Computed values

Calculations on an O_i[0] center in PtPdGe2 [Pmn21] (relative to the pure elements, supercell of 32 atoms) with DFT-r2SCAN (remark: doubtful: it includes the strain energy of another functional's geometry) yield a formation energy of 0.58 eV.
Calculations on Hf2Zr2TiWN6 [C2] with vdW-DF-cx yield a volume of 11.1 Å³/atom.
Calculations on a (0 1 0) slab of PtPdSi2 [Pmn21] (5.5 Å thick layer) with DFT (LDA) yield a work function of 5.25 eV.
Calculations on a (1 0 0) slab of rutile molybdenum dioxide (9.3 Å thick layer) with DFT-PBE yield a surface energy of 1.17 J/m2.
With SevenNet-0 (machine-learned potential), we obtain for an O_N center (site 4 of 6) in GaSc2Al3N6 [Amm2] (1 out of 12) a substitution energy of -2.33 eV.
Calculations on a Cd_i[0] center in Cd3SSeTe [P3m1] (relative to the pure elements, supercell of 36 atoms) with rSCAN (remark: doubtful: it includes the strain energy of another functional's geometry) yield a formation energy of 1.46 eV.
With HSE06@PBE, we obtain for Cd substituting for Mg in a sheet of MgH2O2 (1 in 7) an electron affinity of 1.07 eV.
Calculations on a (0 1 0) slab of PtNiSi2 [Pmc21] (11.6 Å thick layer) with DFT-PBEsol yield a surface energy of 2.32 J/m2.
Calculations on Li2PbMgP2O8 [P-3] with DFT-PBE yield a lattice constant a of 5.051 Å and a lattice constant c of 7.048 Å.
With DFT-r2SCAN, we obtain for Nb2Mo3 [I4/mmm] a density of states within about 0.2 eV of the Fermi level of 0.524 states/eV per atom.
Calculations on a V_Ga[0] center in ordered In0.5Ga0.5Te [P4/mmm] (relative to the pure elements, supercell of 32 atoms) with DFT-r2SCAN yield a formation energy of 0.27 eV.
With rev-vdW-DF2, we obtain for an In_Nb center in SnNbS4 [P3m1] (1 out of 4) a density of states within about 0.4 eV of the Fermi level of 0.245 states/eV per atom.
With DFT-r2SCAN, we obtain for a V_Se[0] center (4-fold site) in lacunar spinel GaTa4Se8 (relative to the pure elements, supercell of 26 atoms) a formation energy of 2.94 eV.
With LAK, we obtain for an Au_Pt center in pyrite-type platinum diantimonide [Pa-3] (1 out of 8) (remark: doubtful: it includes the strain energy of another functional's geometry) a substitution energy of 1.66 eV.
Calculations on HfTaC2 [R-3m] with DFT-PBE yield a density of states within about 0.2 eV of the Fermi level of 0.281 states/eV per atom and a mean Fermi velocity of 7.429 10⁵ m/s.
Calculations on a (1 0 0) slab of AgCuIn4 [I422] (6.8 Å thick layer) with DFT-PBEsol yield a mean distance to the nearest neighbour of 2.720 Å, a distance between the film's outermost nuclei of 5.490 Å and a shortest distance between two atoms of 2.692 Å.